DFT results

Ca2Ir2Ge2B in C2/m
functional: r2SCAN meta-GGA
absorptive part ε2 of the interband dielectric function averaged from 800 to 2500 nm: 20

Y8GaGe3Te4 in R-3m
functional: r2SCAN+rVV10
V/N: 27.4 Å³/atom

ZrTa14Nb in Cmmm
functional: r2SCAN meta-GGA
CIELAB lightness: 70
CIE a*: 16
yellowness (b*): -1
CIELAB chroma C*: 16

C5H4O2N4 in P-1
functional: r2SCAN+rVV10
N 2p orbital occupancy per atom: 3.4
occupied N 2p band center relative to the valence band maximum: -5.65 eV

Sc5RuIr4 in P4/mmm
functional: r2SCAN meta-GGA
unscreened free-electron (Drude) plasma energy: 4.58 eV
lowest of the three principal unscreened plasma energies: 4.30 eV
energy of the lowest plasmon mode: 11.70 eV
−ε1/ε2 at 633 nm: 0.74
solar absorptance of an opaque sample: 38 %
VLT (10 nm film): 41 %

TiCoGa5 in P4/mmm
functional: r2SCAN meta-GGA
wavelength at the reflectance minimum: 550 nm
R_min at the reflectivity dip: 49 %

InSb2S4I in C2/m
functional: r2SCAN+rVV10
S 3p orbital occupancy per atom: 4.6
occupied S 3p band center relative to the valence band maximum: -3.06 eV
I 5p orbital occupancy per atom: 5.4
occupied I 5p band center relative to the valence band maximum: -1.36 eV

Ti4Mo3Ni in Pmmm
functional: r2SCAN meta-GGA
ρλ figure of merit along the worst transport axis: 12.1 ×10⁻¹⁶ Ω m²

RaCuO2 in Cmcm
functional: HSE06 hybrid DFT
calculated energy band gap: 2.80 eV

BaZn5 in Cmcm
functional: r2SCAN meta-GGA
reflectance at 450 nm: 59 %
reflectance at 550 nm: 61 %
reflectance at 633 nm: 58 %
reflectance at 650 nm: 58 %

BaPd2Bi2 in P2_1/m
functional: r2SCAN+rVV10
absorption cross section per unit volume of a small sphere in water from 400 to 700 nm: 25 μm²/μm³
absorption cross section per unit volume of a small sphere in water from 700 to 1350 nm: 7.5 μm²/μm³

LiAlSi2O6 in C2/c
functional: r2SCAN meta-GGA
second-order elastic constant C44: 104 GPa
second-order elastic constant C55: 104 GPa
second-order elastic constant C66: 83.3 GPa
second-order elastic constant C15: 33.5 GPa
second-order elastic constant C25: 2.0 GPa
second-order elastic constant C35: -15.8 GPa

Mg3MnO4 in Pm-3m
functional: r2SCAN+U
calculated smallest valence-to-conduction band separation at the same k-point: 2.94 eV

Mn2CrTi3(PO4)6 in R3
functional: HSE06 hybrid DFT
calculated energy band gap: 1.60 eV

PrPtGa in Pnma
functional: r2SCAN meta-GGA
ρλ figure of merit along the worst transport axis: 27.4 ×10⁻¹⁶ Ω m²

Cu2AgZn3 in P4/mmm
functional: r2SCAN meta-GGA
wavelength at the reflectance minimum: 510 nm
R_min at the reflectivity dip: 44 %

KTlBaF6 in P-31c
functional: r2SCAN meta-GGA
me* in the ab plane: 0.95 m_e
electron effective mass along [001]: 1.0 m_e

La8Y2Mg in C2/m
functional: r2SCAN meta-GGA
plasma frequency ωp: 2.30 eV
rms Fermi velocity ⟨v_F²⟩^(1/2): 2.34 ×10⁵ m/s
product of resistivity and mean free path: 23.4 ×10⁻¹⁶ Ω m²
minimum unscreened plasma frequency: 2.10 eV
maximum plasma frequency: 2.54 eV
ρ0λ along the best axis: 19.5 ×10⁻¹⁶ Ω m²

LaIr4In6 in I-42m
functional: r2SCAN meta-GGA
CIELAB lightness: 73
CIE a*: -1
yellowness (b*): 5
CIELAB chroma C*: 5

NbFeRhZn in F-43m
functional: r2SCAN meta-GGA
mean atoms-in-molecules (AIM) charge on Nb: 1.14 e
mean atoms-in-molecules (AIM) charge on Fe: -0.12 e
mean atoms-in-molecules (AIM) charge on Rh: -1.10 e
mean atoms-in-molecules (AIM) charge on Zn: 0.08 e

CaAg2Bi2 in Cmcm
functional: r2SCAN+rVV10
second-order elastic constant C44: 17.3 GPa
second-order elastic constant C55: 27.5 GPa
second-order elastic constant C66: 14.7 GPa

IrZn2Si in P6_3/mmc
functional: r2SCAN meta-GGA
absorptive part ε2 of the interband dielectric function averaged from 800 to 2500 nm: 8.6

BaCdO2 in Pnma
functional: r2SCAN meta-GGA
bulk elastic modulus: 93 GPa

Ir3CuGa4 in I4/mmm
functional: r2SCAN meta-GGA
closest Ir–Ga contact distance: 2.55 Å
closest Cu–Ga contact distance: 2.64 Å

YSc2ZnO in P4/mmm
functional: r2SCAN meta-GGA
heat of formation: -1.45 eV atom⁻¹

NaIn2CrCl6 in P2_1/c
functional: r2SCAN+U+rVV10
mean atoms-in-molecules (AIM) charge on Na: 0.88 e
mean atoms-in-molecules (AIM) charge on In: 0.83 e
mean atoms-in-molecules (AIM) charge on Cr: 1.68 e
mean atoms-in-molecules (AIM) charge on Cl: -0.70 e

Nb2Ru5GaSi2 in P4/mbm
functional: r2SCAN meta-GGA
wavelength at the reflectance minimum: 550 nm
R_min at the reflectivity dip: 49 %

MgPtAu2 in P4/mmm
functional: HSE06 hybrid DFT
calculated energy band gap: 0.00 eV

AgCu5Cl12 in P-1
functional: HSE06 hybrid DFT
calculated energy band gap: 1.35 eV

inverse spinel copper(II) gallate in Imma
functional: r2SCAN shifted to the HSE06 gap
optical absorption edge at 1 μm⁻¹ (direct transitions only): 3.21 eV
calculated onset energy in excess of the band gap Eg: 0.00 eV
optical absorption edge at 10 μm⁻¹ (direct transitions only): 3.31 eV
direct absorption coefficient at 589 nm: 0.00 per μm
limiting efficiency of a 0.5-micrometre-thick solar cell based on the direct absorption spectrum: 2.6 %

Mg3HgSe4 in P-43m
functional: r2SCAN+SOC
SOC-induced split-off energy of the valence band: 0.35 eV
energy separation of the spin-split valence bands: 0.00 meV
SOC-induced conduction-band spin splitting: 0.00 meV

K2ReI2Br4 in C2/m
functional: r2SCAN+rVV10
effective hole mass parallel to b: 1.5 m_e
hole effective mass at 2° from the c axis: 1.9 m_e
valence-band hole effective mass at an angle of 2° to the reciprocal axis a*: 10 m_e